HSE06 on r²SCAN geometries run on amorphous InGaZnO4, O atom (bonded to 2 In and 2 Zn; 2.78 Å from the defect) at interstitial H (charge -1; as H on metal; nearest metals Zn at 1.7 Å, In at 2.1 Å, Zn at 2.9 Å, Ga at 3.0 Å and In at 3.2 Å) (remark: such values missed their lab check; a learned potential made the glass; usually not the lowest form at this charge; includes a lasting rearrangement of the glass) finished: NQCC C_Q for ¹⁷O = 2.15 MHz